DFT results

Formula & Space group & Method & Result \\
\hline
PtSO4 & Ibam, #72 & r2SCAN+rVV10 & E_vac − E_CBM (monolayer) 5.45 eV; layer thickness z_max − z_min from atomic coordinates 1.82 Å; centre-to-centre layer separation in the crystal 4.14 Å; shortest interatomic distance between layers 2.89 Å \\
LuOI & P4/nmm, #129 & r2SCAN+rVV10 & E_vac − E_CBM (monolayer) 2.72 eV; layer thickness z_max − z_min from atomic coordinates 5.90 Å; layer strain upon isolation from the bulk 0.0 %; centre-to-centre layer separation in the crystal 9.16 Å; shortest interatomic distance between layers 4.26 Å \\
InSnBr4Cl & C2/m, #12 & r2SCAN+rVV10 & E_vac − E_CBM (monolayer) 3.89 eV; layer thickness z_max − z_min from atomic coordinates 4.08 Å; centre-to-centre layer separation in the crystal 5.99 Å; shortest interatomic distance between layers 3.41 Å \\
Tl2O & R-3m, #166 & r2SCAN+rVV10 & E_vac − E_CBM (monolayer) 3.90 eV; layer thickness z_max − z_min from atomic coordinates 3.05 Å; layer strain upon isolation from the bulk -0.6 %; centre-to-centre layer separation in the crystal 6.38 Å; shortest interatomic distance between layers 3.90 Å \\